Calculated properties

dielectric-dependent range-separated hybrid r2SCAN predicts that Mn on W's site beside O on Se's site in free-standing monolayer 2H-WSe2 (remark: such values missed their lab check) has a double acceptor level (2-/1-) above E<sub>v</sub> of 2.60 eV, a double acceptor level (2-/1-) below E<sub>c</sub> of -0.03 eV and a (-1/-2) transition level referenced to vacuum of -3.16 eV. DFT-HSE06 predicts that free-standing puckered SnS monolayer with a pair of neighbouring S vacancies on opposite faces (remark: a charge is only barely stable; such values missed their lab check) has an acceptor level (1-/0) above E<sub>v</sub> of 1.63 eV, an acceptor level (1-/0) below E<sub>c</sub> of 0.60 eV and a (0/-1) transition level referenced to vacuum of -3.58 eV. DFT-HSE06 gives a Co substitutional on Al in cubic ordered Ga<sub>0.25</sub>Al<sub>0.75</sub>P [P-43m] (alloy with an ordered atomic arrangement) (remark: less sure for a partly filled d or f shell; a charge may not be stable; this method missed its lab check) a donor level (0/1+) above E<sub>v</sub> of 0.08 eV and a donor level (0/1+) below E<sub>c</sub> of 2.22 eV. DFT-r2SCAN predicts that H at an interstitial site next to a Sc substitutional on Hf in ordered Hf<sub>0.5</sub>Zr<sub>0.5</sub>O<sub>2</sub> [Pc] (total magnetization (μB): 1 for q = +1, 0 for q = 0, metastable minimum for q = +1) (remark: one charge would lose its carrier to a band; the host itself traps this carrier about as well; this method missed its lab check) has a donor level (0/1+) above E<sub>v</sub> of -0.14 eV and a donor level (0/1+) below E<sub>c</sub> of 4.61 eV. DFT-r2SCAN gives Mo at an interstitial site in gallium arsenide (GaAs) (μ<sub>tot</sub>(q = +2) = 2 μB, μ<sub>tot</sub>(q = +1) = 1 μB) (remark: this method missed its lab check) a double donor level (1+/2+) above E<sub>v</sub> of 0.19 eV and a double donor level (1+/2+) below E<sub>c</sub> of 0.77 eV. DFT-r2SCAN predicts that a vacant N site next to a Ga substitutional on Al in aluminum nitride (AlN) (μ<sub>tot</sub>(q = +2) = 1 μB, μ<sub>tot</sub>(q = +1) = 0 μB) (remark: this method missed its lab check) has a double donor level (1+/2+) above E<sub>v</sub> of 0.31 eV and a double donor level (1+/2+) below E<sub>c</sub> of 4.59 eV. DFT-HSE06 predicts that F at an interstitial site next to a vacancy in germanium (Ge) (ground-state structure at each charge state q) (remark: the spin is unsure) has an acceptor level (1-/0) above E<sub>v</sub> of 0.30 eV, a dε(0/-1)/dP, referenced to the VBM of 13 meV/GPa and a pressure coefficient of the depth of the (0/-1) charge transition level below the conduction band edge of 38 meV/GPa. DFT-r2SCAN gives F on C's site next to vanadium (V, which isn't a vacancy) on Si's site in 4H-SiC [P63mc] (in its lowest form at each charge) (remark: its two charges lie on unlike sites or axes; not checked against measurements) a transition level (0/2+) above E<sub>v</sub> of 1.11 eV, a dε(+2/0)/dP, referenced to the VBM of 3 meV/GPa and a pressure coefficient of the depth of the (+2/0) charge transition level below the conduction band edge of -1 meV/GPa. dielectric-dependent range-separated hybrid r2SCAN gives an adatom of vanadium on free-standing monolayer 2H-MoS2 (remark: such values missed their lab check) a double donor level (1+/2+) above E<sub>v</sub> of 0.33 eV, a double donor level (1+/2+) below E<sub>c</sub> of 2.42 eV, a (+2/+1) transition level referenced to vacuum of -6.33 eV, a donor level (0/1+) above E<sub>v</sub> of 1.54 eV, a donor level (0/1+) below E<sub>c</sub> of 1.22 eV and a (+1/0) transition level referenced to vacuum of -5.12 eV. DFT-HSE06 gives Sr on Hf's site next to W on Hf's site in monoclinic HfO2 [P21/c] (in its lowest form at each charge) (remark: not checked against measurements) an acceptor level (1-/0) above E<sub>v</sub> of 3.35 eV, a dε(0/-1)/dP, referenced to the VBM of 0 meV/GPa and a pressure coefficient of the depth of the (0/-1) charge transition level below the conduction band edge of 0 meV/GPa. DFT-r2SCAN gives a W substitutional on Al in α-alumina [R-3c] (μ<sub>tot</sub>(q = -2) = 1 μB, μ<sub>tot</sub>(q = -3) = 0 μB) (remark: one charge is never the lowest (negative U); a lower state was found; this method missed its lab check) a triple acceptor level (3-/2-) above E<sub>v</sub> of 6.73 eV and a triple acceptor level (3-/2-) below E<sub>c</sub> of 0.42 eV. HISS gives a vacant Ga site next to an In substitutional on Ga in gallium nitride (GaN) (μ<sub>tot</sub>(q = -2) = 1 μB, μ<sub>tot</sub>(q = -3) = 0 μB) (remark: this method missed its lab check) a triple acceptor level (3-/2-) above E<sub>v</sub> of 2.68 eV and a triple acceptor level (3-/2-) below E<sub>c</sub> of 1.38 eV. r2SCAN+rVV10 on r2SCAN geometries gives an extra Ag atom in hydrogenated amorphous carbon (a-C:H) with 36% H (mean over cells' lowest sites) (remark: not checked against measurements; the glass is a bond-switching model; charge or spin leaves the guest in some cells; an electronic state is unsure) a donor level (0/1+) above E<sub>v</sub> of 1.02 eV and an acceptor level (1-/0) above E<sub>v</sub> of 2.02 eV. DD-RSH-CAM gives As at an interstitial site in stibnite antimony trisulfide (remark: a lower state may be missing; this method missed its lab check) a transition level (1+/3+) above E<sub>v</sub> of 0.87 eV, a transition level (1+/3+) below E<sub>c</sub> of 0.94 eV, a transition level (1-/1+) above E<sub>v</sub> of 1.18 eV, a transition level (1-/1+) below E<sub>c</sub> of 0.63 eV, a transition level (3-/1-) above E<sub>v</sub> of 1.44 eV and a transition level (3-/1-) below E<sub>c</sub> of 0.37 eV. rev-vdW-DF2 predicts that B adatom on free-standing monolayer 2H-MoSe<sub>2</sub> (remark: the same atoms are lower as another defect; such values missed their lab check) has an acceptor level (1-/0) above E<sub>v</sub> of 1.56 eV, an acceptor level (1-/0) below E<sub>c</sub> of -0.07 eV and a (0/-1) transition level referenced to vacuum of -3.97 eV. DD-PBE0 on r2SCAN geometries predicts that amorphous GeO<sub>2</sub> with one added Ir atom (average of the lowest-energy sites of the cells) (remark: not checked against measurements; a learned potential made the glass) has a triple donor level (2+/3+) above E<sub>v</sub> of 3.08 eV, a double donor level (1+/2+) above E<sub>v</sub> of 3.38 eV, a donor level (0/1+) above E<sub>v</sub> of 4.89 eV and an acceptor level (1-/0) above E<sub>v</sub> of 5.04 eV.